r²SCAN run on SrPdIn4 in Cmcm finished: mean energy of a set of vacancies = 0.89 eV
r²SCAN run on YGa3 in P6_3/mmc, No. 194 finished: mean energy of a set of vacancies = 1.08 eV
LDA run on TiAl3-type TaPd3 finished: mean energy of a set of vacancies = 1.91 eV
r²SCAN run on ZrNiZn4 in Pmma, No. 51 finished: mean energy of a set of vacancies = 0.60 eV
r²SCAN run on Fe5Ge2 in R-3m, No. 166 finished: mean energy of a set of vacancies = -0.59 eV
r²SCAN run on YPtAl in Pnma finished: mean energy of a set of vacancies = 1.82 eV
r²SCAN+rVV10 run on Ta4Co3 in P6/mmm, No. 191 finished: mean energy of a set of vacancies = 2.51 eV
r²SCAN run on CsCl-type PdIn finished: mean energy of a set of vacancies = 0.31 eV
r²SCAN run on ThSc2Fe9 in R-3m, No. 166 finished: mean energy of a set of vacancies = 1.95 eV
r²SCAN run on GdCoSi in P4/nmm, No. 129 finished: mean energy of a set of vacancies = 2.17 eV
r²SCAN run on La2Ni2Sn in Immm, No. 71 finished: mean energy of a set of vacancies = 1.36 eV
r²SCAN run on Sc2Rh3Ga in R-3m, No. 166 finished: mean energy of a set of vacancies = 1.64 eV
r²SCAN run on Hf2ZrFe9 in R-3m, No. 166 finished: mean energy of a set of vacancies = 2.59 eV
r²SCAN run on Mn3FeAl4 in P4/mmm, No. 123 finished: mean energy of a set of vacancies = 1.23 eV
r²SCAN run on TiMnIr2 in P4/mmm finished: mean energy of a set of vacancies = 2.21 eV
r²SCAN run on FePtSb4 in P2_1/c, No. 14 finished: mean energy of a set of vacancies = 2.02 eV
r²SCAN run on AcCuGa6 in P4/mmm, No. 123 finished: mean energy of a set of vacancies = 0.87 eV
r²SCAN run on NiPd2 in I4/mmm, No. 139 finished: mean energy of a set of vacancies = 1.32 eV
r²SCAN run on TaNbAl6 in P4/mmm, No. 123 finished: mean energy of a set of vacancies = 1.88 eV
r²SCAN run on Ca2IrSi in R3m, No. 160 finished: mean energy of a set of vacancies = 1.79 eV
PBEsol run on HoTcAl in Imma, No. 74 finished: mean energy of a set of vacancies = 2.31 eV
r²SCAN run on CaYMg6 in P4/mmm, No. 123 finished: mean energy of a set of vacancies = 0.78 eV
r²SCAN run on Tm3Ir2Si3 in Cmcm finished: mean energy of a set of vacancies = 2.01 eV
r²SCAN run on Nb2Cu3Sb4 in P6_3/mmc, No. 194 finished: mean energy of a set of vacancies = 0.95 eV
r²SCAN run on Sc4NiCuSi6 in Fmm2, No. 42 finished: mean energy of a set of vacancies = 1.62 eV
r²SCAN run on Ni5InAl2 in I4/mmm, No. 139 finished: mean energy of a set of vacancies = 0.93 eV
r²SCAN run on G-phase Zr6Ni16Ge7 finished: mean energy of a set of vacancies = 1.58 eV
r²SCAN run on Y3Ni4Si4 in Immm, No. 71 finished: mean energy of a set of vacancies = 1.99 eV
r²SCAN run on Cu3Sn in Cmcm, No. 63 finished: mean energy of a set of vacancies = 0.44 eV
r²SCAN run on Zr3AlN in Cmcm, No. 63 finished: mean energy of a set of vacancies = 2.70 eV
r²SCAN run on Sc4AgIn3 in P4/mmm, No. 123 finished: mean energy of a set of vacancies = 1.16 eV
r²SCAN run on ErNiAl2 in Cmcm, No. 63 finished: mean energy of a set of vacancies = 2.20 eV